[G0W0@ωB97X-D3(BJ)//ωB97X-D3(BJ)] gaseous H2O, name: water (remark: not checked against measurements): binding energy of occupied level 4 (counted from the highest, with levels of like energy grouped) = 32.5 eV